{"compound": "amorphous InZnO_x (In/Zn = 1/2)", "system": "O atom (neighbours Zn at 1.91 Å (which has 4 O), In at 2.09 Å (5 O), In at 2.21 Å (5 O), In at 2.46 Å (5 O); 2.91 Å from the defect) at an O vacancy holding one H (charge +1; as H on metal; the missing O was bonded to 3 In and 2 Zn; nearest metals Zn at 1.9 Å, In at 2.1 Å, In at 2.5 Å, In at 2.7 Å and Zn at 2.7 Å)", "method": "HSE06 ΔSCF on r2SCAN geometries", "remark": "not checked against measurements; a learned potential made the glass; without the cell's charged background, about 0.2 eV higher per unit of positive charge", "core-level O 1s binding-energy shift (relative to its element's mean in the defect-free film) [eV]": 0.12}
{"compound": "wurtzite zinc monoxide", "system": "complex of a substitutional sodium impurity at the zinc site and a substitutional silver impurity at the zinc site, charge -1, spin 1/2, about Cs symmetry, nucleus: O with 2 Zn at 1.92 Å, 1 Ag at 2.02 Å and 1 Na at 2.25 Å, 2.02 Å from the atom with the most spin", "method": "HSE", "remark": "sensitive to the k-mesh", "principal ¹⁷O hyperfine value (smallest in size) [MHz]": 9.72, "principal ¹⁷O hyperfine value (middle in size) [MHz]": 10.4, "principal ¹⁷O hyperfine value (largest in size) [MHz]": -129, "core-polarization part of the isotropic ¹⁷O hyperfine coupling [MHz]": 39.6}
{"compound": "amorphous InGaO_x (In/Ga = 1/1)", "system": "In atom (neighbours O at 2.01, 2.08, 2.24 and 2.30 Å; nearest metal Ga at 2.82 Å; 2.66 Å from the defect) with the most spin in its sphere at an O vacancy holding one H (charge 0; as H on metal; the missing O was bonded to 1 In and 2 Ga; nearest metals Ga at 2.0 Å, Ga at 2.3 Å, In at 2.4 Å, In at 2.7 Å and In at 3.5 Å)", "method": "LAK on r2SCAN geometries", "remark": "not checked against measurements; a learned potential made the glass; the isotropic part lacks core polarization; this form is never the stable one in HSE06", "isotropic ¹¹⁵In hyperfine coupling [MHz]": 2722, "principal ¹¹⁵In hyperfine value (smallest in size) [MHz]": 2634, "principal ¹¹⁵In hyperfine value (middle in size) [MHz]": 2641, "principal ¹¹⁵In hyperfine value (largest in size) [MHz]": 2892}
{"compound": "hydroxyl-covered monoclinic ZrO2(-111) with a bridging OH density of 4.5 × 10¹⁴ cm⁻²", "system": "Zr atom (in C4H11N2Zr; bonded to 2 N and C, and to 2 O of the surface) of the adsorbed product of the step O-Zr(NMe2)3* → O-Zr(NMe2)(NMeCH2)* + HNMe2 (earlier: Zr(NMe2)4 binds at O-H and loses NMe2 as HNMe2), coverage 0.75 × 10¹⁴ cm⁻²", "method": "HSE06 ΔSCF on r2SCAN+rVV10 geometries", "remark": "its lab check passed, but had no case like this; the product may have lower forms; less sure for a transition metal in a compound", "core-level Zr 3d5/2 binding-energy shift (relative to the substrate's own line) [eV]": -1.15}
{"compound": "isolated slab with 6 metal-atom layers built from bulk ferroelectric Pca21 HfO2 in the (100) orientation", "system": "polar axis c, 1×2 cell, bare, 1 Nb for Hf and 1 N for O per 51 Å² cell, dopants in the second cation layer", "method": "r2SCAN+rVV10", "remark": "this method missed its lab check; the doped film is only metastable; the doped film is only metastable with the dopants in the middle", "segregation energy from the film's middle (negative if favorable) [eV per Nb]": -0.181}
{"compound": "niobium nitride (Nb4N3)", "space_group": "I4/mmm", "system": "substitutional gallium impurity at the niobium site, most stable of the symmetry-inequivalent sites, chemical-potential limits from the pure elements or the onset of spontaneous vacancies, other compounds neglected", "method": "RPBE on r2SCAN geometries", "remark": "not checked against measurements", "solution energy (Nb-rich, Ga from bulk Ga) [eV]": 2.46, "solution energy (N-rich, Ga from bulk Ga) [eV]": 1.09}
{"compound": "amorphous SiO2 of ordinary density, built by bond switching", "system": "reaction Si-O + HBr → Si-Br + H-O of one molecule with one Si-O bond, at one 1.62 Å bond picked for a low transition state, with the attacked Si bonded to 4 O, and the leaving O to 2 Si at an angle of 122° to the bond", "method": "transition-state theory on r2SCAN+rVV10", "remark": "not checked against measurements; the glass is a bond-switching model; rough, as the saddle's unstable mode wasn't resolved; the attacked bond doesn't fully break; no tunnelling or back reaction", "log10 of the prefactor in s⁻¹ (including the zero-point term, 900 °C)": 12.1}
{"compound": "Cl adatom on Ta(100)", "method": "GGA-PBEsol", "remark": "not checked against measurements", "adsorption energy from the free atom (negative if bound) [eV]": -4.831}
{"compound": "a 5-atom Sn cluster on monolayer WS2", "system": "lowest heaped or upright form", "method": "r2SCAN+rVV10", "shortest Sn-Sn distance within the cluster [Å]": 2.81, "shortest distance to a surface S atom [Å]": 3.08, "net Bader charge on the cluster [e]": 0.19, "net Hirshfeld spin moment on the cluster [μB]": 0.0, "adhesion energy against the free cluster frozen in this shape (positive if bound) [eV]": 0.78}
{"compound": "NbN", "space_group": "Fm-3m", "system": "in uniaxial strain normal to (111), lateral lattice held", "method": "r²SCAN", "remark": "in r2SCAN the structure is unstable, or nearly so, even before it's strained", "true tensile stress (at 18% tensile strain) [GPa]": 47.9, "true tensile stress (at 21% tensile strain) [GPa]": 53.3, "true tensile stress (at 24% tensile strain) [GPa]": 58.8, "true tensile stress (at 27% tensile strain) [GPa]": 64.0, "true tensile stress (at 30% tensile strain) [GPa]": 68.9, "true tensile stress (at 33% tensile strain) [GPa]": 73.2}
{"compound": "LaF3(0001)", "system": "ligand transfer F* + ZrCl4 → Cl* + ZrFCl3, which hands Cl to a top La atom (originally bonded to 9 F), periodic surface cell, 1.33 nm² in area", "method": "r2SCAN+rVV10", "length of the new Cl-La bond in the product [Å]": 2.92}
{"compound": "initially bare hexagonal La2O3(0001), after adsorbing 7.5 HBr per nm²", "system": "1.20 nm² cell", "method": "HSE06//r2SCAN+rVV10", "remark": "a rebuilt layer, which a real surface needn't reach", "shift of the vacuum level from the unmodified surface (against the potential deep in the slab) [eV]": 1.14}
{"compound": "polar orthorhombic hafnium dioxide", "space_group": "Pca2_1", "system": "complex of a substitutional tantalum impurity at the hafnium site and a substitutional nitrogen impurity at the oxygen site, ground-state configuration in each charge state", "method": "HSE", "remark": "the supercell may bias an open shell's anisotropy; not checked against measurements", "slope of the formation energy with tensile biaxial strain in the (001) plane (charge +1, Fermi level at the valence band top) [meV/%]": 40, "slope of the formation energy with tensile strain under uniaxial stress along [100] (charge +1, Fermi level at the valence band top) [meV/%]": -8}
{"compound": "cubic BN (F-43m) with Cd on 6.25% of the B sites (5.3×10²¹ cm⁻³)", "system": "periodic array of neutral dopants, at the undoped r2SCAN lattice, no spin-orbit coupling", "method": "r²SCAN", "remark": "not checked against measurements; its carriers are neither clearly free nor bound", "shift of the conduction band edge on doping (aligned at the host's cores) [eV]": 0.335, "spectral weight kept by the conduction band edge [%]": 85, "share of the conduction band edge on Cd [%]": 13, "spin splitting of the conduction band edge (minority minus majority) [eV]": 0.026}
{"compound": "amorphous indium gallium zinc oxide with an atomic ratio of In:Ga:Zn = 3:1:1", "system": "O atom (bonded to 1 In and 3 Ga; 2.52 Å from the defect) at an O vacancy (charge 0; the missing O was bonded to 1 In and 2 Ga; nearest metals In at 1.4 Å, Ga at 1.8 Å, Ga at 2.3 Å, In at 3.5 Å and In at 3.5 Å)", "method": "LAK on r2SCAN geometries", "remark": "such values missed their lab check; a learned potential made the glass; it may ionize in a larger cell; the sign means little, as η is near 1", "quadrupole coupling C_Q of ¹⁷O [MHz]": 2.32}
{"compound": "amorphous Si2N2O at surface coverages of 1.7 nm⁻² for NH2, 3.4 nm⁻² for OH and 3.4 nm⁻² for NH", "system": "band of the O-H stretch of OH bonded to Si (one mode per cell), computational cell 1.2 nm² in area", "method": "rev-vdW-DF2", "remark": "one small patch, and a learned potential made the glass", "mean length of the stretching bonds [Å]": 0.974}
{"compound": "a Ga vacancy with added 3 H near the interface of amorphous SiO2 on amorphous InGaZnO4", "system": "2.6 Å into the amorphous InGaZnO4 from interface 1", "method": "HSE", "remark": "one site in one model", "net spin moment (charge state +1) [μB]": 1, "largest Hirshfeld spin of one atom, on O (charge state +1) [μB]": 0.88}
{"compound": "uncharged aqueous species [Co(C2O4)(OH)(H2O)3]", "system": "octahedral, singlet, ligand bound by 2 carboxyl O; ligand, in any protonation state: oxalate", "method": "B3LYP-D4/C-PCM with no outer waters", "O-H bond length of the most positive H [Å]": 0.974, "zero-point energy [kJ/mol]": 309.3, "coordination number of Co": 6}
{"compound": "zinc-blende GeSi", "system": "complex of a substitutional gallium impurity at the silicon site and a substitutional gallium impurity at the silicon site, an ordered alloy, charge -1, spin 1/2, about C2v symmetry, nucleus: Si with 4 Ge at 2.39 to 2.41 Å, 4.58 Å from the atom with the most spin, mean of 4 alike", "method": "DD-PBE0 on HSE06 geometries", "remark": "the cell is far too small for this state; the isotropic part lacks core polarization", "isotropic ²⁹Si hyperfine coupling a [MHz]": 2.07, "axial ²⁹Si hyperfine coupling b (A∥ = a + 2b) [MHz]": -0.86}
{"compound": "barium and tantalum co-doped tetragonal-phase HfO2 (P42/nmc), at 6.25% and 12.5% of cation sites, respectively", "system": "stress-free, Hf26Ta4Ba2O64 SQS supercell, one configuration", "method": "DFT-LDA", "remark": "not checked against measurements; the tetragonal cell is distorted, and is tetragonal only on average; the atoms moved further after the cell was relaxed, which leaves some stress", "mean optical permittivity": 5.29}
{"compound": "scandium and phosphorus co-doped tetragonal-phase HfO2 (P42/nmc), at 6.25% and 6.25% of cation sites, respectively", "system": "stress-free, Hf28Sc2P2O64 SQS supercell, one configuration", "method": "r2SCAN+rVV10", "remark": "the tetragonal cell is distorted, and is tetragonal only on average", "effective coordination number of Sc": 6.4, "mean bond length of Sc [Å]": 2.156, "effective coordination number of Hf": 6.4, "mean bond length of Hf [Å]": 2.121, "effective coordination number of P": 4.0, "mean bond length of P [Å]": 1.560}
{"compound": "rutile germanium oxide", "system": "substitutional tungsten impurity at the germanium site", "method": "r2SCAN with HSE06 band edges", "remark": "such peaks were too low in GaN", "emission peak if radiative (electron capture at charge +2) [eV]": 1.37}
{"compound": "reaction SiH3N(CH3)2* → N(CH3)2* + SiH3* on Co/Si-terminated CoSi(100) precovered with 3.2 Me-amd per nm²", "system": "1.56 nm² cell, Me-amd: N,N'-dimethylacetamidinate", "method": "rev-vdW-DF2", "remark": "this method missed its lab check on clean surfaces' barriers; the layer has a lower arrangement that the search missed; only an estimate, as no saddle converged; the clean surface's cell may differ in width", "energy of the transition state less that on the clean surface, both relative to the gas [eV]": 2.37}
{"compound": "bare germanium (001) surface with a 2×1 reconstruction", "system": "band of the rock of GeH3 bonded to Ge (2 modes per cell) at the reacting site after the step GeH4(g) → GeH3* + H* (at the two atoms of one dimer (bare Ge and bare Ge)), computational cell 2.6 nm² in area", "method": "r2SCAN+rVV10", "remark": "the product may have lower forms", "harmonic wavenumber (intensity-weighted mean) [cm-1]": 461, "harmonic wavenumber with D in place of H [cm-1]": 336}
{"compound": "beta-gallia", "space_group": "C2/m", "system": "complex of a substitutional zinc impurity at the gallium site and a substitutional fluorine impurity at the oxygen site, charge +1, spin 1/2, on the Ga site with 4 O at a mean 1.84 Å and the O site with 3 Ga at a mean 1.91 Å, about C1 symmetry, nucleus: Ga with 4 O at 1.82 to 1.88 Å, 3.21 Å from the atom with the most spin", "method": "r2SCAN on HSE06 geometries", "remark": "the isotropic part lacks core polarization; in a test radical the isotropic part was over 25% off the all-electron value", "isotropic ⁶⁹Ga hyperfine coupling a [MHz]": -35.5, "axial ⁶⁹Ga hyperfine coupling b (A∥ = a + 2b) [MHz]": 0.79}
{"compound": "α-arsenic(III) selenide", "system": "manganese interstitial, atoms exchanged with reservoirs of the pure elements", "method": "HSE", "remark": "a lower state may be missing; a hybrid suits this metal reservoir poorly; not checked against measurements", "formation energy with Fermi level at valence band top (charge -3) [eV]": 5.46}
{"compound": "amorphous InGaO_x (In/Ga = 2/1)", "system": "O atom (bonded to 2 In and 2 Ga; 3.20 Å from the defect) at an O vacancy holding two H (charge 0; as two H on metals; the missing O was bonded to 2 In and 2 Ga; nearest metals In at 1.9 Å, Ga at 2.1 Å, In at 2.1 Å, Ga at 2.9 Å and Ga at 3.4 Å)", "method": "r²SCAN", "remark": "such values missed their lab check; a learned potential made the glass; includes a lasting rearrangement of the glass", "quadrupole coupling C_Q of ¹⁷O [MHz]": -2.93, "field-gradient asymmetry η": 0.63}
{"compound": "Si(110), with one H on each top Si atom", "system": "etch step (*Si)(*SiH)2SiH + H(g) → Si-H-Si, with the radical bridging the two atoms whose bond has parted (H• breaking the Si-Si chain bond), 1.25 nm² cell", "method": "HSE06-D3(BJ)//r2SCAN+rVV10", "remark": "its k-points omit Γ, so the gap may be too wide", "calculated gap of the thin slab with its surface states (before the step) [eV]": 2.51, "highest occupied level of the slab (before the step, relative to vacuum) [eV]": -5.54, "lowest unoccupied level of the slab (before the step, relative to vacuum) [eV]": -3.03, "calculated gap of the thin slab with its surface states (after the step, with any gaseous product gone) [eV]": 0.88, "highest occupied level of the slab (after the step, with any gaseous product gone, relative to vacuum) [eV]": -4.04, "lowest unoccupied level of the slab (after the step, with any gaseous product gone, relative to vacuum) [eV]": -3.16}
{"compound": "HfZrO4", "space_group": "Pc", "system": "Sc on Hf's site next to Y on Zr's site, polar orthorhombic phase, Hf and Zr in alternate (001) planes, charge -1, spin 1/2, about C1 symmetry, nucleus: Sc with 7 O at 2.11 to 2.33 Å, part of the defect, 2.12 Å from the atom with the most spin", "method": "PBEsol on HSE06 geometries", "remark": "transition-metal guests' couplings missed their lab check; this charge is never the stable one", "isotropic ⁴⁵Sc hyperfine coupling a [MHz]": -10.7, "axial ⁴⁵Sc hyperfine coupling b (A∥ = a + 2b) [MHz]": 0.15}
{"compound": "bare AlN(10-10)", "system": "N atom (in H7NSi3; bonded to 3 Si) of reacted trisilylamine (split into H7NSi3 (on N) and 2 × H (on Al)), coverage 1.08 per nm²", "method": "HSE06 ΔSCF on r2SCAN+rVV10 geometries", "remark": "its lab check passed, but had no case like this; other products may be lower", "core-level N 1s binding energy (from the vacuum level of the adsorbate-free surface, calibrated to one measured line) [eV]": 403.03, "core-level N 1s binding-energy shift (relative to the substrate's own line) [eV]": 1.90}
{"compound": "gaseous Cu(P(CH3)3)Cp", "system": "N2 bath gas at 100 Pa, reactant at 10 Pa", "method": "unimolecular rate theory on r2SCAN-D4//PBE0-D3(BJ)", "remark": "the same calculation in ωB97M-V missed its lab check on main-group rates", "log10 of an upper bound on the total one-step unimolecular decomposition rate in s⁻¹ (100 °C)": -18.3, "log10 of an upper bound on the total one-step unimolecular decomposition rate in s⁻¹ (200 °C)": -10.7, "log10 of an upper bound on the total one-step unimolecular decomposition rate in s⁻¹ (300 °C)": -5.7, "log10 of an upper bound on the total one-step unimolecular decomposition rate in s⁻¹ (400 °C)": -2.3, "temperature at which an upper bound on the total one-step unimolecular decomposition rate reaches 0.01 s⁻¹ [°C]": 410}
{"compound": "initially bare ZrN(100), after adsorbing 9.5 F per nm²", "system": "reaction 1/2 F2(g) → F(surface), 0.84 nm² cell", "method": "rev-vdW-DF2//r2SCAN+rVV10", "remark": "not checked against measurements; a rebuilt layer, which a real surface needn't reach", "mean reaction energy (from zero up to this coverage) [eV]": -4.60, "mean reaction energy (from 7.2 per nm² up to this coverage) [eV]": -4.43}